First-principles data

[r2SCAN on HSE06 geometries] low quartz (silica), rhenium-on-silicon substitution (Re_{Si}), charge 0, spin 1/2, about C2 symmetry: net spin on all the O atoms = 0.25 electrons, net spin on all the Re atoms = 0.72 electrons, net spin on all the Si atoms = 0.02 electrons
[PBEsol on HSE06 geometries] tetragonal strontium titanate [I4/mcm, no. 140], ruthenium-on-titanium substitution (Ru_{Ti}), charge +1, spin 3/2, about C1 symmetry (remark: some of the distortion may be the host's own): net spin on all the O atoms = 1.14 electrons, net spin on all the Ru atoms = 1.73 electrons, net spin on all the Sr atoms = 0.04 electrons, net spin on all the Ti atoms = 0.10 electrons
[r2SCAN on HSE06 geometries] m-zirconia, strontium-tantalum pair (Sr_{Zr}–Ta_{Zr}), charge 0, spin 1/2, about C1 symmetry (remark: this charge is never the stable one): net spin on all the O atoms = 1.01 electrons, net spin on all the Sr atoms = 0.02 electrons, net spin on all the Ta atoms = 0.00 electrons, net spin on all the Zr atoms = -0.03 electrons